Computed values

When ordered Zr₂BiAs₀.₅P₀.₅ (space group P3̄m1) is calculated with DFT-r2SCAN, the resistivity times mean free path along worst axis is 63.1 ×10⁻¹⁶ Ω m².